According to hybrid DFT (HSE06), Au3 C6 Li1 Na2 (R32) has a computed E$_{gap}$ of 2.58 eV. At the hybrid DFT (HSE06) level, Ca1 Cd1 Ni2 (R$\bar{3}$m) shows a density of electronic states g(E) within roughly 0.2 eV on either side of the Fermi level of 0.330 states/eV per atom and an average electron speed at the Fermi level of 7.248 10⁵ m/s. According to EAM (force field), Ag4 Pd1 Pt4 (I4/mmm) has a V/N of 15.2 A^3/atom. According to hybrid DFT (HSE06), B1 In4 N4 Sb1 (R3m) (under 3 GPa) has a computed E$_{gap}$ of 0.00 eV. At the SCAN0 level, K2S2O5 (P21/m) shows a computed E$_{g}$ (direct) of 5.912 eV. At the DFT (r2SCAN) level, Cd1 Mg2 Se2 Te1 (Cmc2$_{1}$) (uniaxial strain ∥ [100]: -1%) shows a V/N of 29.1 A^3/atom. According to DFT (PBEsol), BaCaAu2P2 (P-3m1) (remark: without LO-TO splitting) has a highest Γ-point phonon frequency of 236 1/cm. At the Stillinger-Weber (force field) level, Cd4SSeTe2 (R3m) shows an elastic constant C$_{44}$ of 23.65 GPa, a Poisson's ratio (Voigt–Reuss–Hill average) of 0.278, a longitudinal sound velocity v$_{l}$ (polycrystalline) of 3.798 km s⁻¹, a transverse elastic wave velocity in the polycrystal of 2.106 km s⁻¹ and a Debye characteristic temperature from elastic data of 225.0 K. At the DFT (PBEsol) level, ScZrRuCo (F-43m) (on the lattice of ScZrRuIr) shows a density of electronic states g(E) within roughly 0.2 eV on either side of the Fermi level of 0.516 states/eV per atom and a max. atomic spin moment m$_{s}$ of 0.083 μ_B. According to DFT (PBEsol), ordered Mg$_{0.4}$Cd$_{0.6}$S (R$\bar{3}$m) (-1% (10$\bar{1}$0) biaxial strain) (remark: without LO-TO splitting) has a highest Γ-point phonon frequency of 360 1/cm. At the hybrid DFT (HSE06) level, YPdHgGe2 (I-4m2) shows a density of electronic states g(E) within roughly 0.2 eV on either side of the Fermi level of 0.187 states/eV per atom, an isotropic shear modulus μ (Hill approximation) of 38.02 GPa, a Young's modulus E in the Hill approximation of 101.1 GPa, an elastic constant C$_{11}$ of 141.3 GPa, an elastic constant C$_{12}$ of 71.06 GPa and an elastic constant C$_{13}$ of 77.78 GPa. According to hybrid DFT (HSE06), Co1 La1 Si1 (I4$_{1}$md) has a density of electronic states g(E) within roughly 0.2 eV on either side of the Fermi level of 0.405 states/eV per atom. At the DFT (r2SCAN) level, Bi1 Cl6 Cs2 Li1 (Fm$\bar{3}$m) shows a formation enthalpy of -1.85 eV atom⁻¹. According to DFT (PBEsol), Au1 Ga1 N2 Zr4 (P$\bar{6}$m2) has a lowest optical-branch frequency at the BZ center (negative for an imaginary mode) of 61.52 1/cm, a phonon contribution to the basal-plane electrical resistivity at 300 K of 39.77 μΩ-cm, a ρ$_{c}$ (phonon-limited, 300 K) of 115.2 μΩ-cm, a total EPC strength λ of 0.547 and an electron mean free path λ (300 K) of 3.975 nm. At the SCAN+rVV10 level, NbMoS3Se (P3m1) (+1.5% uniaxial strain along [11-20]) shows a V/N of 19.5 A^3/atom. At the DFT (PBEsol) level, Co1 Fe1 Nb1 Si1 (F$\bar{4}$3m) shows a density of electronic states g(E) within roughly 0.2 eV on either side of the Fermi level of 0.325 states/eV per atom, an average electron speed at the Fermi level of 2.574 10⁵ m/s, a spin polarization near the Fermi level of 86.04 % and a max. atomic spin moment m$_{s}$ of 1.113 μ_B. According to BLYP, Ga3AlP2Sb2 (Cmm2) (+1.5% uniaxial strain along [001]) has a strain energy of 1.266 meV atom⁻¹ and a uniaxial stress σ (positive in tension) of 1.010 GPa. At the PET-OMat-S (machine-learned potential) level, B2 RhAl (+1% (111) biaxial strain) shows a V/N of 13.7 A^3/atom. According to DFT (LDA), Na1 Rb1 Sb2 Zn2 (P$\bar{3}$m1) has a computed E$_{g}$ (direct) of 0.657 eV. According to DFT (r2SCAN), Al1 N6 Sc5 (P2/m) has a formation enthalpy of -2.01 eV atom⁻¹. At the hybrid DFT (HSE06) level, Ag1 Cu1 In2 Se2 Te2 (P1) shows a computed E$_{g}$ (direct) of 0.892 eV. According to DFT (PBEsol), Ca2RhNi2 (Immm) has a resistivity ρ at 300 K of 13.5 μΩ-cm. At the hybrid DFT (HSE06) level, Al1 O6 Sr2 Ti1 (Fm$\bar{3}$m) shows a V/N of 11.4 A^3/atom. At the HSE06+D3 level, Cd3 Ga3 I3 Se1 Te2 (P31m) shows a computed E$_{g}$ (direct) of 1.737 eV.